Formula  Space group  Theory  Remark  Highest phonon wavenumber at q = 0 (without LO–TO splitting) [cm^-1]
Hf6AlN  R-3  PET-OMAD-S (machine-learned potential)  without LO-TO splitting  535
scandium hafnium nitride ScHf2N3  P-3m1  PBEsol  without LO-TO splitting  541
intermetallic Ti4Nb3Pt2  P-3m1  PET-OMat-S (machine-learned potential)  without LO-TO splitting  248
intermetallic Au5Ag2  C2/c  PET-MAD-S 1.6 (machine-learned potential)  without LO-TO splitting  143
intermetallic Ir7Rh2  P-31m  PBEsol  without LO-TO splitting  216
intermetallic CrCo4  I4/m  SevenNet-0 (machine-learned potential)  without LO-TO splitting  238
aluminum tin sulfide AlSnS2  I4/mcm  PET-OMat-S (machine-learned potential)  without LO-TO splitting  466
intermetallic Ta2WMn  P4/mmm  PBEsol  without LO-TO splitting  267
Sc4C2SbTe  P-6m2  PET-MAD-S 1.6 (machine-learned potential)  without LO-TO splitting  511
Ti2W2C3  C2/m  PBEsol  without LO-TO splitting  763
Cd5SSe4  I-4m2  Stillinger-Weber (force field)  without LO-TO splitting  366
intermetallic TaPd5Zn4  P4/mmm  PBEsol  without LO-TO splitting  216
intermetallic La3IrNi2Sn3  P-62m  MACE-MPA-0 (machine-learned potential)  without LO-TO splitting  161
Ta8W  I4/mmm  PBEsol  without LO-TO splitting  158
intermetallic ZrPdSn  Pnma  PBEsol  without LO-TO splitting  230
lanthanum gold zinc germanide LaAuZn2Ge  I4mm  PBEsol  without LO-TO splitting  207